C [Fd-3m], Mg on C's site next to interstitial C, charge -1, spin 1/2, about Cs symmetry, nucleus: C with 4 C at 1.50 to 1.56 Å, 2.17 Å from the atom with the most spin, mean of 2 alike | HSE06 | principal ¹³C hyperfine coupling constant of smallest magnitude: 39.7 MHz | ¹³C hyperfine principal value A_2 (intermediate in magnitude): 40.4 MHz | principal ¹³C hyperfine coupling constant of largest magnitude: 52.3 MHz | core spin-polarisation contribution to the ¹³C Fermi contact term: -2.79 MHz
4H-SiC [P63mc], Al on Si's site next to Ge on Si's site, 4H polytype, charge 0, spin 1/2, on the hexagonal site of Si and the hexagonal site of Si, about C1 symmetry, nucleus: C with 3 Si at 1.85 to 1.87 Å and 1 Al at 2.01 Å, with the most spin | HSE06 (remark: probably depends on the cell's size) | principal ¹³C hyperfine coupling constant of smallest magnitude: -2.65 MHz | ¹³C hyperfine principal value A_2 (intermediate in magnitude): -2.76 MHz | principal ¹³C hyperfine coupling constant of largest magnitude: 51.5 MHz | core spin-polarisation contribution to the ¹³C Fermi contact term: -20.9 MHz